First-principles data

Formula	Symmetry	System	Functional	Result
monoclinic Cr2NiO7(001) slab	P21, #4	on: anion	r2SCAN+U	energy of adsorption E_ad of H bound to an anion -0.95 eV
tetragonal W4Ta3C3	I4/mmm, #139	-	DFT-r2SCAN	bulk elastic modulus 325 GPa